Simulation summary

Within DFT-LDA, the MgCdZn₂Te₄(010) surface (Cm) (11.0 Å film) is found to have a valence band maximum below the vacuum level of 5.5 eV.